gaseous MoCl4(NEt2)⁺, singlet, cation of: tetrachloro(diethylamido)molybdenum
functional: ωB97X-D3(BJ)
remark: the ion is at best metastable
widest Cl–Mo–N angle: 119 °